Computed values

compound; symmetry; case; functional; remark; result
cyclo[CH(SiCl3)CHCHCHCH] adsorbed on Si-terminated tetragonal MoSi2(112); -; -; rev-vdW-DF2; this method missed its lab check; "adsorption energy, with more negative values meaning stronger binding -1.91 eV; E_form using HCl, SiH₄, CH₄ and H₂ gases as references 1.53 eV"
HfSiO4; I41/amd; Si on Hf's site, charge -1, spin 1/2, about C1 symmetry, nucleus: O with 2 Si at 1.67 to 1.78 Å and 1 Hf at 2.22 Å, 1.78 Å from the atom with the most spin; HSE06; -; "isotropic part of the ¹⁷O hyperfine tensor -19.9 MHz; anisotropic part b of the ¹⁷O hyperfine interaction (A∥ = a_iso + 2b) -6.00 MHz; ¹⁷O NQCC 4.39 MHz; η_EFG 0.55; spin density integrated over the atom's Voronoi cell 0.033 electrons; N_s↑ − N_s↓ in the atom's PAW sphere 0.002 electrons"
an interstitial O2 molecule in amorphous Ga-Zn oxide (Ga:Zn = 2:1); -; charge 0, as a triplet O2 molecule, with O bonded to no metal, and O bonded to no metal; r2SCAN; a learned potential made the glass; "O–O bond distance 1.206 Å; highest local vibrational mode frequency of the defect (harmonic, frozen host) 1595 cm^-1; average Bader charge of those O atoms -0.03 e"
MoNBr* dissociation to MoN* and Br* on the Mo/N termination of β-Mo₂N(001); -; -; rev-vdW-DF2; this method puts whole depositions too far uphill; ΔE_rxn (species adsorbed separately) 0.41 eV